Simulation summary

A Pt dopant on a Ga site in β-gallia (No. 12) (octahedrally coordinated Ga site, q = +1, defect density 1e20 cm⁻³, without phonon-carrier scattering, orientation-averaged) was studied in PBEsol (partly with r²SCAN force constants) + T-matrix and Boltzmann transport (remark: the same calculation in r2SCAN missed its lab check on dopants that give free carriers; the defect's scattering is probably a little low), where its lattice thermal conductivity at 300 K (with only the defect's force-constant change) equals 16.0 W/(m K).